Calculated properties

Task: estimate the r2SCAN+rVV10 result for ZnBrCl in Cmc21.
Answer: conduction-band effective mass along a 0.30 m₀, effective electron mass in the b direction 0.39 m₀ and electron effective mass along c 0.40 m₀

Task: estimate the DFT (r2SCAN) result for Na2LiZnCl5 in Cmc21.
Answer: conduction-band effective mass along a 0.33 m₀, electron effective mass along c 0.47 m₀ and effective electron mass in the b direction 0.83 m₀

Q: What does DFT (r2SCAN) give for Er2Mo3O10(SeO3)2·H2O in P21/m?
A: The effective electron mass in the b direction is 0.67 m₀ and the conduction-band effective mass along a is 26 m₀.

Q: What does r2SCAN+U+rVV10 give for CrSb2F12 in P-1?
A: The electron effective mass at 23° from [11−1] is 0.74 m₀, the electron effective mass at 12° from [1−1−1] is 0.83 m₀ and the mn* at 18° to the bc-plane normal is 0.90 m₀.

Task: estimate the r2SCAN+rVV10 result for DyH2Br in R-3m.
Answer: me* in the ab plane 0.73 m₀ and electron effective mass along c 0.98 m₀

Q: What does r2SCAN+U give for FePaMoO6 in P-31c?
A: The me* in the ab plane is 1.1 m₀ and the electron effective mass along c is 1.8 m₀.

Q: What does DFT (r2SCAN) give for TlOs(PO4)2 in P-3?
A: The me* in the ab plane is 2.7 m₀.

Task: estimate the r2SCAN+U result for Ca4Al3CrSiBO14 in P1.
Answer: conduction-band effective mass along a 3.9 m₀